DFT results

We ran PBEsol+D3 on a substitutional Te impurity at the Br site (Te$_{Br}$) in Rb$_{2}$CdCl$_{2}$Br$_{2}$ [I4/mmm] (substitution level 1/10) and found that its M$_{tot}$ per cell is 1 Bohr magnetons and its max. atomic spin moment m$_{s}$ is 0.819 Bohr magnetons.
We ran r2SCAN+rVV10 on a neutral P vacancy (V$_{P}$) (site 4 of 4) in P [Amm2] (supercell size: 24 atoms) and found that its M$_{tot}$ per cell is 1 Bohr magnetons and its max. atomic spin moment m$_{s}$ is 0.290 Bohr magnetons.
We ran LDA on a substitutional Sn impurity at the Sb site (Sn$_{Sb}$) in Al$_{6}$As$_{5}$Sb [R3] (substitution level 1/4) (remark: doubtful) and found that its M$_{tot}$ per cell is 0.009 Bohr magnetons and its max. atomic spin moment m$_{s}$ is 0.002 Bohr magnetons.
When a substitutional Si impurity at the Al site (Si$_{Al}$) in BaAl$_{2}$Ti$_{2}$O$_{8}$ [P$\bar{3}$] (substitution level 1/4) is calculated with HLE16, the M$_{tot}$ per cell is 1.001 Bohr magnetons and the max. atomic spin moment m$_{s}$ is 0.903 Bohr magnetons.
When a neutral Tl vacancy (V$_{Tl}$) in Li$_{2}$TlAlSe$_{4}$ [I$\bar{4}$] (supercell size: 40 atoms) is calculated with mBJ, the M$_{tot}$ per cell is 1 Bohr magnetons and the max. atomic spin moment m$_{s}$ is 0.325 Bohr magnetons.
We ran r²SCAN on a substitutional Ca impurity at the Pu site (Ca$_{Pu}$) in PuCl$_{3}$ [P6$_{3}$/m] (substitution level 1/6) and found that its M$_{tot}$ per cell is 24 Bohr magnetons and its max. atomic spin moment m$_{s}$ is 4.843 Bohr magnetons.
When a substitutional Zn impurity at the Ga site (Zn$_{Ga}$) (site 1 of 6) in Ga$_{2}$TeS [Cm] (substitution level 1/18) is calculated with PBEsol+D3 (remark: doubtful), the M$_{tot}$ per cell is 0.500 Bohr magnetons and the max. atomic spin moment m$_{s}$ is 0.063 Bohr magnetons.
We ran mBEEF on a neutral Al vacancy (V$_{Al}$) (site 3 of 4) in InGa$_{2}$Al$_{4}$N$_{7}$ [R3m] (supercell size: 42 atoms) (remark: doubtful: the moment doesn't fit the electron count, so bands are partly filled on this k-mesh) and found that its M$_{tot}$ per cell is 2.818 Bohr magnetons and its max. atomic spin moment m$_{s}$ is 0.505 Bohr magnetons.
We ran r²SCAN on a substitutional Sc impurity at the Sn site (Sc$_{Sn}$) in cubic perovskite BaSnO$_{3}$ (substitution level 1/8) (remark: doubtful) and found that its M$_{tot}$ per cell is 0.335 Bohr magnetons and its max. atomic spin moment m$_{s}$ is 0.027 Bohr magnetons.
We ran TASK on a substitutional C impurity at the O site (C$_{O}$) (site 1 of 4) in orthorhombic LaTaO$_{4}$ (with 6.25% carbon) and found that its M$_{tot}$ per cell is 2 Bohr magnetons and its max. atomic spin moment m$_{s}$ is 0.775 Bohr magnetons.
We ran r2SCAN+rVV10 on Fe substituting for W in tetragonal WO3 [P4/ncc] (1 in 8) (remark: doubtful: the cell isn't fully relaxed) and found that its M$_{tot}$ per cell is 4 Bohr magnetons and its max. atomic spin moment m$_{s}$ is 1.977 Bohr magnetons.
When a neutral Ni-on-Ti antisite defect (Ni$_{Ti}$) in Ti$_{2}$NiZn$_{5}$ [I4/mmm] (supercell size: 32 atoms) is calculated with GGA-PBEsol (remark: doubtful: two programs disagree under PBEsol), the M$_{tot}$ per cell is 1.004 Bohr magnetons and the max. atomic spin moment m$_{s}$ is 0.489 Bohr magnetons.
When a neutral Y-on-In antisite defect (Y$_{In}$) (site 2 of 2) in CsYIn$_{2}$Br$_{6}$ [R3] (supercell size: 30 atoms) is calculated with r2SCAN+D3(BJ), the M$_{tot}$ per cell is 2 Bohr magnetons and the max. atomic spin moment m$_{s}$ is 0.507 Bohr magnetons.
When a substitutional Zn impurity at the Na site (Zn$_{Na}$) (site 1 of 2) in weberite Na$_{2}$NiGaF$_{7}$ (substitution level 1/8) is calculated with r²SCAN (remark: not the ground state; doubtful: the moment doesn't fit the electron count, so bands are partly filled on this k-mesh), the M$_{tot}$ per cell is 7.222 Bohr magnetons and the max. atomic spin moment m$_{s}$ is 1.690 Bohr magnetons.
We ran r2SCAN+rVV10 on a substitutional Fe impurity at the Ga site (Fe$_{Ga}$) (site 3 of 3) in Ga$_{3}$Al$_{4}$N$_{7}$ [Cm] (substitution level 1/6) and found that its M$_{tot}$ per cell is 5 Bohr magnetons and its max. atomic spin moment m$_{s}$ is 3.711 Bohr magnetons.
We ran r²SCAN on a substitutional Bi impurity at the W site (Bi$_{W}$) in NbW$_{2}$MoCo$_{8}$ [P$\bar{4}$m2] (substitution level 1/4) (remark: doubtful: two programs disagree under PBEsol) and found that its M$_{tot}$ per cell is 30.18 Bohr magnetons.
We ran r²SCAN on a substitutional C impurity at the N site (C$_{N}$) (site 2 of 3) in Ca$_{3}$N$_{2}$ [C2/m] (substitution level 1/12) and found that its M$_{tot}$ per cell is 1 Bohr magnetons.
When Gd substituting for Cd in CdSe [Fm-3m] (1 in 16) is calculated with HSE03, the M$_{tot}$ per cell is 7 Bohr magnetons and the max. atomic spin moment m$_{s}$ is 7.002 Bohr magnetons.
When P substituting for S in K2CuVS4 [Fddd] (1 in 16) is calculated with r2SCAN+rVV10, the M$_{tot}$ per cell is 1 Bohr magnetons and the max. atomic spin moment m$_{s}$ is 0.304 Bohr magnetons.
When a substitutional N impurity at the O site (N$_{O}$) (site 5 of 5) in Ba$_{2}$NiTe$_{4}$O$_{10}$Cl$_{2}$ [P$\bar{1}$] (substitution level 1/20) is calculated with GGA-PBEsol (remark: doubtful: the cell isn't fully relaxed), the M$_{tot}$ per cell is 3 Bohr magnetons and the max. atomic spin moment m$_{s}$ is 1.456 Bohr magnetons.
We ran GGA-PBEsol on a neutral Br vacancy (V$_{Br}$) in Rb$_{2}$NaRhBr$_{6}$ [P$\bar{3}$m1] (supercell size: 30 atoms) and found that its M$_{tot}$ per cell is 1 Bohr magnetons and its max. atomic spin moment m$_{s}$ is 0.614 Bohr magnetons.
We ran GGA-PBEsol on a substitutional Te impurity at the P site (Te$_{P}$) (4-fold site) in LiP [P2$_{1}$/c] (substitution level 1/32) and found that its M$_{tot}$ per cell is 1 Bohr magnetons and its max. atomic spin moment m$_{s}$ is 0.192 Bohr magnetons.
When a neutral Al vacancy (V$_{Al}$) in Ruddlesden-Popper SrGd$_{2}$Al$_{2}$O$_{7}$ (supercell size: 48 atoms) is calculated with r²SCAN (remark: doubtful: the cells may be in different spin or electronic states, so their differences needn't come from the stated change), the M$_{tot}$ per cell is 58.56 Bohr magnetons.
We ran GGA-PBEsol on Re-site Tc (Tc_Re) in ReCoBa2O6 [No. 225] (sublattice concentration 1/4) (remark: not the ground state) and found that its M$_{tot}$ per cell is 8 Bohr magnetons and its max. atomic spin moment m$_{s}$ is 2.360 Bohr magnetons.
We ran SCAN+rVV10 on a neutral Fr vacancy (V$_{Fr}$) in Fr$_{2}$PdBr$_{6}$ [Fm$\bar{3}$m] (supercell size: 36 atoms) (remark: doubtful) and found that its M$_{tot}$ per cell is 0.997 Bohr magnetons.
We ran B3LYP on a neutral Mn-on-Te antisite defect (Mn$_{Te}$) in MnTe$_{2}$S$_{6}$ [C2/m] (supercell size: 27 atoms) and found that its M$_{tot}$ per cell is 12 Bohr magnetons and its max. atomic spin moment m$_{s}$ is 3.426 Bohr magnetons.
When a substitutional In impurity at the Zn site (In$_{Zn}$) (site 3 of 3) in MgCd$_{4}$Zn$_{3}$S$_{8}$ [P3m1] (with 16.7% indium) is calculated with r²SCAN (remark: doubtful: the moment doesn't fit the electron count, so bands are partly filled on this k-mesh), the M$_{tot}$ per cell is 0.714 Bohr magnetons and the max. atomic spin moment m$_{s}$ is 0.195 Bohr magnetons.
When Au substituting for Ni in Ni2VPO7 [Cm] (1 in 6) is calculated with GGA-PBEsol (remark: doubtful: two programs disagree under PBEsol), the M$_{tot}$ per cell is 11 Bohr magnetons.
We ran TASK on Nb substituting for Zn in InGaZnO4 [R3m] (1 in 4) (remark: doubtful: the moment doesn't fit the electron count, so bands are partly filled on this k-mesh) and found that its M$_{tot}$ per cell is 2.113 Bohr magnetons and its max. atomic spin moment m$_{s}$ is 1.589 Bohr magnetons.
When a neutral Tl vacancy in cubic perovskite TlMnCl3 [Pm-3m] (30-atom cell) is calculated with r2SCAN+rVV10 (remark: doubtful), the M$_{tot}$ per cell is 0.013 Bohr magnetons and the max. atomic spin moment m$_{s}$ is 4.436 Bohr magnetons.
When a neutral In vacancy in HInO2 [P213] (64-atom cell) is calculated with TM, the M$_{tot}$ per cell is 3 Bohr magnetons and the max. atomic spin moment m$_{s}$ is 0.599 Bohr magnetons.
When P substituting for O (6-fold site) in Na4NpO5 [I4/m] (1 in 20) is calculated with GGA-PBEsol, the M$_{tot}$ per cell is 3 Bohr magnetons and the max. atomic spin moment m$_{s}$ is 0.918 Bohr magnetons.